According to HSE06, YGaSi2 (P4/mmm) (remark: without LO-TO splitting) has a top zone-centre optical mode of 290 cm⁻¹.